DFT results

Within r2SCAN+rVV10, RhCoTe2I2 (space group Cm) is found to have a volume of 27 A^3/atom.

Cu2OsTa3Si3 (space group Amm2) was studied in PBE, where its ρ_calc equals 12.01 g/cc, its decomposition energy ΔE_d (compound minus competing phases) equals 114 meV per atom, its crystal binding energy relative to isolated atoms equals 6.30 eV atom⁻¹ and its DOS at E_F equals 0.70 per eV per atom.

Within r2SCAN, Bi4Pt3Th3 (space group I4mm) is found to have a volume of 27 A^3/atom.

Within r2SCAN, IrTh2P2 (space group I4/mmm) is found to have a volume of 23 A^3/atom.

c-Na3PSe4 was studied in HSE06, where its calculated lowest direct bandgap equals 2.09 eV.

LuN (space group Fm-3m) was studied in HSE06, where its magnetic moment per atom equals 0.0 μB/atom.

Hg2PrTlTe4 (space group P3m1) was studied in r2SCAN+rVV10, where its formation enthalpy equals -0.7 eV atom⁻¹.

Within r2SCAN, Al2EuH8 (space group I-4) is found to have a formation enthalpy of -0.2 eV atom⁻¹.